Calculated properties

crystal  case  functional  La-N bond distance, center to ligand [Å]  IAO atomic charge at the La centre [e]  q_Bader(La), central atom [e]
gaseous La(guan)3  guan: N,N'-diisopropyl-2-dimethylamidoguanidinato  PBE0-D3(BJ)  2.519  1.21  2.17